Calculated properties

wurtzite ZnO (P63mc), shells: O 2p Zn 3d by PBEsol-1/2 on O 2p and Zn 3d => difference between the direct and fundamental band gaps (PBEsol-1/2 on O 2p and Zn 3d) 0.00 eV
SrZn2O3 (Immm), shells: O 2p Zn 3d by PBEsol-1/2 on O 2p and Zn 3d => difference between the direct and fundamental band gaps (PBEsol-1/2 on O 2p and Zn 3d) 0.48 eV